Simulation summary

D022 NbPd3 [I4/mmm] by PBEsol -> a-axis lattice constant 3.877 Å, unit cell dimension c 7.968 Å; vs observed: a = 3.895, c = 7.913 Å (D022)
Ti5MnIr6 [P2/m, #10], Hf(Ti) (next to 8 Ir and 4 Ti), 1 out of 10 by r2SCAN (remark: not the ground state) -> a-axis lattice constant 4.527 Å, cell parameter along the b axis 5.918 Å, unit cell dimension c 6.810 Å, average distance from the dopant site to its 12 nearest neighbors 2.840 Å, lattice volume change on a per-atom basis 1.488 %
Ba2Au3AgGa4 [C222, #21], La(Ba), 1 out of 6 by PBEsol -> a-axis lattice constant 6.435 Å, cell parameter along the b axis 6.484 Å, unit cell dimension c 10.45 Å, average distance from the dopant site to its 18 nearest neighbors 3.490 Å, lattice volume change on a per-atom basis -1.512 %
RuCu3Al6 [P3m1, #156], In(Al) (site 1 of 6), 1 out of 18 by r2SCAN -> a-axis lattice constant 4.138 Å, unit cell dimension c 10.16 Å, average distance from the dopant site to its 11 nearest neighbors 2.822 Å, lattice volume change on a per-atom basis 1.571 %
Hf2TiNi [P4/mmm, #123], Zr(Hf), 1 out of 16 by r2SCAN -> a-axis lattice constant 3.223 Å, unit cell dimension c 6.835 Å, average distance from the dopant site to its 13 nearest neighbors 2.987 Å, lattice volume change on a per-atom basis 0.741 %
Mg4Pb4S7Se [C2/m, #12], Ag(Mg) (next to 5 S and 1 Se), 1 out of 8 by r2SCAN -> a-axis lattice constant 26.49 Å, cell parameter along the b axis 3.967 Å, unit cell dimension c 6.854 Å, average distance from the dopant site to its 6 nearest neighbors 2.782 Å, lattice volume change on a per-atom basis 0.024 %
RhCo2Ni3Al6 [P4mm, #99] by PBEsol -> a-axis lattice constant 2.866 Å, unit cell dimension c 17.28 Å
Pd6AlSn2 [P-62m, #189] by r2SCAN -> a-axis lattice constant 7.019 Å, unit cell dimension c 3.435 Å, mass per unit volume 10.23 g/cm3, mean nearest-neighbour distance 2.583 Å, minimum distance between any two atoms 2.480 Å